Within r2SCAN, Bi2CdO4 (space group I41/amd) is found to have a bulk modulus of 34 GPa. Cu$_{6}$RhF$_{12}$ (space group R$\bar{3}$, No. 148) was studied in r2SCAN, where its bulk modulus equals 80 GPa. Within r2SCAN, Y$_{3}$Mg$_{2}$ (space group P4/mmm, No. 123) is found to have a bulk modulus of 43 GPa. Within r2SCAN, Y$_{5}$ScN$_{6}$ (space group C2/m, No. 12) is found to have a bulk modulus of 174 GPa. Within r2SCAN+rVV10, NbH10C4OS2Cl3 (space group P1) is found to have a bulk modulus of 12 GPa. Y2NiCu (space group Amm2) was studied in r2SCAN, where its bulk modulus equals 76 GPa. ScZr2Fe9 (space group R-3m) was studied in r2SCAN, where its bulk modulus equals 143 GPa. Within r2SCAN, Y$_{2}$Cu$_{4}$AgGa$_{3}$ (space group P$\bar{4}$m2, No. 115) is found to have a bulk modulus of 102 GPa. Eu$_{2}$(C$_{2}$O$_{4}$)(HPO$_{3}$)$_{2}$·4H$_{2}$O (space group P$\bar{1}$, No. 2) was studied in r2SCAN, where its bulk modulus equals 42 GPa. BaHgSn (space group P6$_{3}$/mmc, No. 194) was studied in r2SCAN, where its bulk modulus equals 36 GPa. Within r2SCAN, YPtF7 (space group P21/c) is found to have a bulk modulus of 57 GPa. Within r2SCAN+rVV10, CaLa$_{2}$AlN (space group P4/mmm, No. 123) is found to have a bulk modulus of 67 GPa.